DFT results

crystal, case, functional, remark, "removal energy (at the easiest site found, with any ligands taken from the surface) [eV]"
"Cl-passivated Ge(100)-(2×1), one Cl per dimer atom, with 18.8 O per nm² adsorbed", "removal of one surface atom as GeCl(g), surface unit cell of 1.28 nm²", HSE06//r2SCAN+rVV10, "not checked against measurements; a rebuilt layer, which a real surface needn't reach; an upper bound", 3.03
initially clean GaAs(110) after adsorption of 4.4 H atoms per nm², "removal of one surface atom as GaH3(g), surface unit cell of 1.35 nm²", r2SCAN+rVV10, not checked against measurements; an upper bound, 4.47